Calculated properties

With TASK, we obtain for the (V_O + N) complex near the SiO2/4H-SiC interface, polar faces (0.9 Å into the amorphous SiO2 from interface 1, the Si face, (0001), of 4H-SiC against SiO2) (remark: one site in one model; the same calculation in HSE06 missed its lab check) a transition level above valence band of 4H-SiC (0/-1) of 0.61 eV.